DFT results

compound; space group; theory; result
orthorhombic CsNa5As2; Immm; DFT (r2SCAN); "isotropic shear modulus μ (Hill approximation) 6.42 GPa; Hill Young's modulus E_H 16.95 GPa; Poisson's ratio (Voigt–Reuss–Hill average) 0.319; longitudinal wave speed c_L in a polycrystal 3.122 km s⁻¹; transverse wave speed c_T in a polycrystalline solid 1.608 km s⁻¹"
tetragonal FePt9Cu2; P4/mmm; PET-OMat-S (machine-learned potential); "isotropic shear modulus μ (Hill approximation) 70.84 GPa; Hill Young's modulus E_H 190.4 GPa; elastic tensor component C11 265.2 GPa; elastic tensor component C12 171.5 GPa; elastic tensor component C13 173.3 GPa; elastic tensor component C33 266.7 GPa"